Computed values

## RuH(ads) → Ru(ads) + H(ads) on mixed Al/Ru-terminated RuAl(110)
rev-vdW-DF2 results
Ru-H distance in the transition state (breaking bond): 2.48 Å
magnitude of the transition state's imaginary frequency (rigid slab): 312 cm-1
net Bader charge on the adsorbate in the transition state: -0.98 e
zero-point correction to the forward barrier: -0.04 eV